We ran DFT-PBEsol on the neutral P vacancy (VP) (site 3 of 3) in In6P5As in Pmm2 (24-atom cell, from the pure elements) and found that its defect formation energy is 2.34 eV.
We ran rVV10 on the AuAl (100) surface in Pnma (6.2 Å film) and found that its surface energy per unit area is 1.14 J/m^2.
We ran HSE03 on the neutral Ho vacancy (VHo) in hexagonal HoH3O3 (28-atom cell) and found that its calculated largest energy gap near the Fermi level is 1.038 eV, its calculated ε(lowest unoccupied) − ε(highest occupied) is 0.393 eV, its cell spin magnetic moment is 15 μB and its max. atomic spin moment ms is 4.505 μB.
When a La substitutional on Ba (LaBa) in BaPbSn2O6 in Pmm2 (1 in 4) is calculated with DFT-PBEsol, the calculated largest energy gap near the Fermi level is 1.221 eV and the calculated ε(lowest unoccupied) − ε(highest occupied) is 0.000 eV.
When a (100) surface slab of NbPt (about 9 Å thick, with Ta for the outermost Nb) is calculated with PBEsol+SOC, the work function φ is 4.99 eV.
We ran DFT (LDA) on the (110) surface of Mg2ZnS2Se in Cmc21 (12.0 Å film) and found that its ionisation energy is 6.55 eV.
When a substitutional Pd atom (PdSi) in Si in Ia-3 (1 in 64) is calculated with DFT-r2SCAN, the cell length a is 6.638 Å, the average of the 4 shortest interatomic distances from the doping site is 2.389 Å and the volume change per atom is -0.425 %.
When Co5Cu7 in Cmmm is calculated with DFT-r2SCAN, the average DOS within approximately ±0.4 eV of the Fermi level is 0.607 states/eV per atom, the spin polarization ratio near the Fermi energy is -53.21 % and the max. atomic spin moment ms is 1.945 μB.
We ran DFT (LDA) on SnAt2 in C2/m and found that its CBM effective mass is 0.16 mₑ.
When a neutral Ga-on-Cd antisite defect (GaCd) (site 1 of 3) in Cd3Ga2GeO8 in Cm (28-atom cell) is calculated with DFT (LDA), the calculated largest energy gap near the Fermi level is 0.496 eV and the calculated ε(lowest unoccupied) − ε(highest occupied) is 0.000 eV.
We ran DFT-HSE06 on Ba2LiAgCu2As4 in P-4m2 and found that its volume is 21.2 Å³/atom.
When TiTa2NbC4 in P4/mmm is calculated with PET-OMat-S (machine-learned potential), the lowest optical phonon frequency at Γ (imaginary shown as negative) is 108.9 cm^-1.
When the Cd4Se3Te (11-20) surface in R3m (8.7 Å film) is calculated with DFT-r2SCAN, the surface energy per unit area is 0.30 J/m^2.
When Ni6Ag2CoCu3Sn4 in Cm is calculated with DFT-PBEsol, the average DOS within approximately ±0.4 eV of the Fermi level is 0.680 states/eV per atom, the spin polarization ratio near the Fermi energy is -13.37 %, the max. atomic spin moment ms is 0.722 μB and the energy of mixing ΔE_mix (reference states: Ni3AgCu2Sn2 and Ni3AgCo2Sn2, both in space group Pm) is 9.399 meV per atom.
We ran SevenNet-0 (machine-learned potential) on the neutral Zn vacancy (VZn) in RhZnSb in F-43m (24-atom cell, from the pure elements) and found that its defect formation energy is 1.19 eV.
We ran DFT-HSE06 on a (110) surface slab of ScZrPtPd (about 9 Å thick, with Ni for the outermost Pd) and found that its calculated electronic band gap is 0.00 eV.